Simulation summary

[r2SCAN] α-quartz SiO2 [P3221], interstitial Fe, in its lowest form at each charge (remark: not checked against measurements): trap level E_t − E_v (2+/+) = 2.61 eV, pressure dependence of the (+2/+1) level above E_V, d(E_T − E_V)/dP = 42 meV/GPa, pressure derivative of the (+2/+1) level depth below the conduction-band minimum = 51 meV/GPa